RPBE//rev-vdW-DF2 run on CH₃Br(ads) on W(110) (remark: the same calculation in rev-vdW-DF2 missed its lab check) finished: adsorption energy (negative if bound) = -0.18 eV, formation energy (against CH4(g), HBr(g) and H2(g)) = 0.66 eV
optB88-vdW//rev-vdW-DF2 run on Si₂Cl₆ adsorbed on the (010) surface of ScSi with mixed Sc/Si termination (lattice parameters c < a < b) (remark: the same calculation in rev-vdW-DF2 missed its lab check; some starts fell apart, so it may be short-lived) finished: adsorption energy (negative if bound) = -4.02 eV, formation energy (against HCl(g), SiH4(g) and H2(g)) = -8.93 eV
RPBE//rev-vdW-DF2 run on SiH₄ adsorbed on the Cp-precovered, Co/Si-terminated CoSi(100) surface (1.9 Cp/nm²), 1.56 nm² cell (remark: the same calculation in rev-vdW-DF2 missed its lab check on clean surfaces) finished: adsorption energy (negative if bound) = -0.59 eV
RPBE//rev-vdW-DF2 run on N2O adsorbed on Mo(110) precovered with 8.9 Cl per nm², 1.12 nm² cell (remark: the same calculation in rev-vdW-DF2 missed its lab check on clean surfaces; the layer rearranges into a higher form than its reference, and a lower one may exist; an adsorbed state may be short-lived) finished: adsorption energy (negative if bound) = 0.33 eV
HSE06-D3//r2SCAN+rVV10 run on O₂ adsorbed on fluorinated bixbyite Y₂O₃(111) with 9.3 F per nm², coverage 0.52 per nm², intact (remark: not checked against measurements; one of several forms of this termination) finished: adsorption energy (negative if bound) = -0.13 eV
optB88-vdW//rev-vdW-DF2 run on SiHCl₃ on Si-terminated TaSi₂(101̄2) with a preadsorbed CH₃ density of 7.9 × 10¹⁴ cm⁻², 1.53 nm² cell (remark: the same calculation in rev-vdW-DF2 missed its lab check on clean surfaces; the surface itself rearranges; the layer has a lower arrangement that the search missed) finished: adsorption energy (negative if bound) = -0.49 eV
r2SCAN+rVV10//rev-vdW-DF2 run on MoOCl₄* on Si-terminated tetragonal MoSi₂(112) with I* preadsorbed at 5.6 nm⁻², 1.24 nm² cell (remark: the same calculation in rev-vdW-DF2 missed its lab check on clean surfaces; the surface itself rearranges; the layer rearranges into a higher form than its reference, and a lower one may exist; the search may have missed a lower arrangement of the layer) finished: adsorption energy (negative if bound) = -1.93 eV
r2SCAN+rVV10 run on CF₂ on H-terminated Ge(110), all top-layer Ge dangling bonds capped by H, coverage 0.74 per nm², intact (remark: not checked against measurements; at best metastable, as a reacted form is lower in r2SCAN+rVV10) finished: adsorption energy (negative if bound) = -0.32 eV